First-principles data

## SrLaPt (#123)
r²SCAN results
interband ε2 (0.5 eV): 14
interband ε2 (0.75 eV): 28
interband ε2 (1 eV): 23
interband ε2 (1.25 eV): 29
interband ε2 (1.5 eV): 21
interband ε2 (2 eV): 14

## C$_{6}$H$_{4}$B$_{2}$O$_{4}$ (#61)
r²SCAN+rVV10 results
electron mass (along c): 4.3 m_e
electron mass (along a): 9.2 m_e

## YBi$_{2}$NpO$_{8}$ (#65)
HSE results
theoretical least direct gap: 1.63 eV
theoretical band gap with spin-orbit coupling: 1.41 eV
theoretical least direct gap with spin-orbit coupling: 1.47 eV

## LaRhCN (#129)
r²SCAN results
permittivity at 633 nm (ε1): 6.0
permittivity at 633 nm (ε2): 7.1

## ScMgSb (P4/nmm)
r²SCAN results
mean Bader basin volume (Sc): 13.8 Å³
mean Bader basin volume (Mg): 10.8 Å³
mean Bader basin volume (Sb): 47.3 Å³

## LaSc$_{2}$Si$_{4}$ (#71)
r²SCAN results
volume: 19.6 Å³ per atom

## Cs$_{4}$Rb$_{3}$KH$_{8}$ (#166)
r²SCAN+rVV10 results
electron density of states mass: 0.55 m_e
effective density of conduction states at 300 K: 1e+19 per cm³
distance to the next conduction band: 0.06 eV
hole mass: 0.98 m_e
hole density of states mass: 0.97 m_e
effective density of valence states at 300 K: 2.4e+19 per cm³

## Ti$_{6}$RuSb$_{2}$ (#189)
r²SCAN results
volume: 17.9 Å³ per atom

## Sc$_{2}$RhSi$_{2}$ (#12)
r²SCAN results
mean interband ε2 from 800 to 2500 nm: 28

## Sr$_{6}$La$_{4}$Zn$_{3}$Ru$_{2}$O$_{20}$ (#1)
r²SCAN results
electrons per atom (filled shells, La 5d): 1.2
band centre from the valence band top (filled shells, La 5d): -2.83 eV
electrons per atom (filled shells, La 4f): 0.2
band centre from the valence band top (filled shells, La 4f): -1.99 eV
electrons per atom (filled shells, Zn 3d): 9.9
band centre from the valence band top (filled shells, Zn 3d): -4.93 eV

## AlMoSbO$_{6}$ (#163)
HSE results
theoretical band gap: 1.91 eV

## Ca$_{2}$RuPtN (#123)
r²SCAN results
energy of formation: -0.66 eV per atom